Al3 Cu1 Pd2 (P4/mmm, no. 123) by r²SCAN -> average QTAIM atomic volume of Pd 21.9 Å^3, average QTAIM atomic volume of Cu 17.5 Å^3, average QTAIM atomic volume of Al 7.1 Å^3
C₁₈H₁₅BrO₃ (P2₁, no. 4) by r2SCAN+rVV10 -> average QTAIM atomic volume of C 10.0 Å^3, average QTAIM atomic volume of H 6.4 Å^3, average QTAIM atomic volume of O 16.0 Å^3, average QTAIM atomic volume of Br 37.9 Å^3
NiAsS (P213) by r²SCAN -> average QTAIM atomic volume of Ni 10.8 Å^3, average QTAIM atomic volume of As 17.0 Å^3, average QTAIM atomic volume of S 17.9 Å^3
Ru4 Y5 Zn1 (P4/mmm, no. 123) by r²SCAN -> average QTAIM atomic volume of Y 15.0 Å^3, average QTAIM atomic volume of Ru 25.5 Å^3, average QTAIM atomic volume of Zn 25.1 Å^3
Hf2 Mn1 Sb5 Zr8 (I422, no. 97) by r²SCAN -> average QTAIM atomic volume of Hf 18.0 Å^3, average QTAIM atomic volume of Zr 17.8 Å^3, average QTAIM atomic volume of Mn 20.1 Å^3, average QTAIM atomic volume of Sb 29.8 Å^3
Ag1 Ga1 Sr2 (P4/mmm, no. 123) by r²SCAN -> average QTAIM atomic volume of Sr 21.3 Å^3, average QTAIM atomic volume of Ag 37.5 Å^3, average QTAIM atomic volume of Ga 37.8 Å^3
Ce1 Si1 (Pnma, no. 62) by r²SCAN -> average QTAIM atomic volume of Ce 24.0 Å^3, average QTAIM atomic volume of Si 24.9 Å^3
Al1 Ba2 Li1 Si2 (Ibam, no. 72) by r²SCAN -> average QTAIM atomic volume of Li 3.8 Å^3, average QTAIM atomic volume of Ba 30.8 Å^3, average QTAIM atomic volume of Al 10.6 Å^3, average QTAIM atomic volume of Si 41.8 Å^3
γ-CsPbI3 (Pnma) by r2SCAN+rVV10 -> average QTAIM atomic volume of Cs 40.8 Å^3, average QTAIM atomic volume of Pb 26.5 Å^3, average QTAIM atomic volume of I 54.0 Å^3
RhZnIn2 (P63/mmc) by r²SCAN -> average QTAIM atomic volume of Rh 19.9 Å^3, average QTAIM atomic volume of Zn 14.8 Å^3, average QTAIM atomic volume of In 19.2 Å^3
Ge2 La1 Mn1 (P2₁/m, no. 11) by r²SCAN -> average QTAIM atomic volume of La 23.3 Å^3, average QTAIM atomic volume of Mn 14.3 Å^3, average QTAIM atomic volume of Ge 24.1 Å^3
Ba6 O1 P3 (Cmc2₁, no. 36) by r2SCAN+rVV10 -> average QTAIM atomic volume of Ba 32.9 Å^3, average QTAIM atomic volume of P 46.4 Å^3, average QTAIM atomic volume of O 21.1 Å^3